According to HSE06 hybrid DFT, an O vacancy near the interface of SiO2 on 4H-SiC(1-100) (2.6 Å into the amorphous SiO2 from interface 2, at a site bonded to 2 Si) (remark: one site in one model) has a net spin magnetic moment in charge state +1 of 1 μ_B, a minimum silicon–silicon separation across the vacancy in the +1 charge state of 3.03 Å and a maximum on-site spin moment from Hirshfeld partitioning, on Si, charge state +1 of 0.30 μ_B.